First-principles data

| compound | system | functional | remark | adsorption energy, defined as E(adsorbate/surface) − E(surface) − E(free adsorbate) [eV] |
|---|---|---|---|---|
| GaMe3 adsorbed on fluorinated monoclinic HfO2(001), with 7.6 bridging F per nm² | molecular adsorbate, areal density 0.95 nm⁻² | HSE06-D3//r2SCAN+rVV10 | not checked against measurements; one of several forms of this termination; the surface is metastable, as it has a lower form | -1.18 |